Computed values

Cu₂O₄Ti (space group P1̄) by r2SCAN -> maximum local magnetic moment 0.60 μB, saturation magnetisation μ_0M_s 0.00 T, energy gain of the FM state over the most stable alternative spin configuration -51 meV per magnetic atom
CoY (space group Pnma) by r2SCAN -> net magnetic moment μ 0.00 μ_B/atom; vs experimental value: CoY (amorphous): saturation moment per atom 0.3 μB (film, 4.2 K)
Fe₉Hf₂Th (space group P6₃/mmc), (101̄2) face by r2SCAN -> surface energy 2.42 J/m^2
MgN₃Re (space group Cc) by r2SCAN -> ρ 4.87 g/cm³, E_coh 5.07 eV atom⁻¹
B₃Br₂N₃Sb₂Te₂ (space group P321) by r²SCAN+rVV10 -> net magnetic moment μ 0.00 μ_B/atom
N₂NaNb (space group R3̄m) by r2SCAN -> volume per atom 11.9 Å³/atom
O₆SnZr₂ (space group P3̄m1) by r²SCAN+rVV10 -> net magnetic moment μ 0.00 μ_B/atom
CaFe₁₀O₁₆ (space group C222₁) by r²SCAN linear response -> Weiss temperature from linear-response exchange parameters -1308 K, linear-response mean-field estimate of the Curie point 1296 K, Dsw (linear response) 1216 meV Å²